crystal  symmetry  system  functional  remark  result
Au2 Pd1  C2/m  -  r²SCAN  -  smallest principal value of unscreened ħω_p 6.28 eV
Ag2AuSbS4  Pmn21  -  r²SCAN  -  EFG Vzz (Au) -40.7 ×10²¹ V/m²; electric field gradient asymmetry η at the gold nucleus 0.26; abs(CQ) for Au 539 MHz; maximum gold nuclear quadrupole resonance (NQR) frequency 272 MHz
ordered WSe0.5S1.5  Pm  antisite sulfur on the tungsten sublattice (SW), at (0.49, 0.5, 1.0) on the 1b Wyckoff position  HSE06  -  acceptor ionization energy (-/0) 0.77 eV; E_CBM - E(-/0) 0.76 eV; E(2-/-) - E_VBM 1.31 eV; E_CBM - E(2-/-) 0.23 eV
Ca2 Hf1 N4 Sn1  P2/m  -  r²SCAN  -  hole-polaron mass m_pol 0.88 m_e
Co2 Na3 O6 Pd1  C2  -  r²SCAN+U  -  E_f -1.4 eV atom⁻¹
NiAs-type BaO  -  substitutional carbon on the oxygen site (CO)  r²SCAN with HSE06 band edges  -  number of unpaired electrons per defect of charge +2 2
amorphous Sr0.7Sc0.3O1.15 on top of GaN  -  -  r²SCAN with hybrid band edges  a learned potential made the glass; this method missed its lab check  VBM of GaN relative to Sr0.7Sc0.3O1.15 -0.008 eV
Ag2 Al1 Au1 Y4  R-3m  -  r²SCAN  -  EFG Vzz (Au) 4.73 ×10²¹ V/m²; electric field gradient asymmetry η at the gold nucleus 0.00; abs(CQ) for Au 62.6 MHz; maximum gold nuclear quadrupole resonance (NQR) frequency 31.3 MHz